First-principles data

| Formula | Symmetry | Method | Elastic Debye temperature θ_D [K] | measured |
|---|---|---|---|---|
| NiMo | #123 | PBE | 423.3 | - |
| Pb2SnGe | P-4m2 | r2SCAN | 160.1 | - |
| bct Si | I4/mmm | PBEsol | 538.8 | Si (3-layer polytype, Fd-3m): Debye temperature = 625 K (calorimetric, fitted where Cm = half of 3R) |
| marcasite-type FeP2 | #58 | PBEsol | 796.7 | - |